Within r2SCAN+rVV10, a vacuum-separated ZrO2 (010) slab containing 6 cation layers and constructed from the monoclinic structure (space group P21/c) (at +1.5% biaxial strain, bare) (remark: not checked against measurements) is found to have an in-plane polar displacement of cations relative to anions at the film centre (magnitude) of 0.078 angstrom and an abs. OOP polar displacement, cations vs. anions, film center of 0.000 angstrom. an unsupported (110) nanosheet comprising 6 cationic layers of t-Hf0.5Zr0.5O2 (P42/nmc) (indexed on a 3.6 × 3.6 × 5.2 Å cell, Hf and Zr in alternate planes, with 1 × (O replaced by NH) on each face per 26 Å² cell) was studied in r2SCAN+rVV10 (remark: not checked against measurements; it may have no barrier to the lower form; only metastable), where its in-plane polar displacement of cations relative to anions at the film centre (magnitude) equals 0.091 angstrom and its abs. OOP polar displacement, cations vs. anions, film center equals 0.000 angstrom.